Simulation summary

## Mg3Sc4Rh (P4/mmm)
DFT-r2SCAN results
remark: doubtful
spin polarisation near the Fermi level: 5.64 %

## Pt$_8$Al (No. 139)
PET-OMat-S (machine-learned potential) results
VRH shear modulus G: 55.27 GPa
E$_{VRH}$: 153.6 GPa
elastic tensor component C$_{11}$: 318.1 GPa
elastic tensor component C$_{12}$: 163.3 GPa
elastic tensor component C$_{13}$: 211.7 GPa
elastic tensor component C$_{33}$: 269.2 GPa

## Li$_3$RuO$_4$ (No. 13), Cl substituting for O (next to 5 Li and 1 Ru), 1/16 substitution
evGW0@r2SCAN results
computed maximum gap around the Fermi energy: 2.226 eV
computed HOMO-LUMO gap: 2.226 eV

## Pd$_3$In (No. 221), Co substituting for In, 1/8 substitution
AM05 results
remark: doubtful: a missing or small moment may come from starting with too little spin, or none
electronic density of states near the Fermi level (within about 0.4 eV): 0.944 states/eV per atom

## RuIr$_6$Ga (No. 123)
DFT (LDA) results
electronic density of states near the Fermi level (within about 0.4 eV): 0.718 states/eV per atom

## InGa$_3$AlP$_5$ (No. 44)
DFT-PBEsol results
formation energy from the elements: -0.39 eV/atom

## MgCuAgTiS$_4$ (No. 82)
DFT-PBEsol results
formation energy from the elements: -0.88 eV/atom

## SrIrIn$_6$ (No. 51)
DFT-PBEsol results
electronic density of states near the Fermi level (within about 0.4 eV): 0.324 states/eV per atom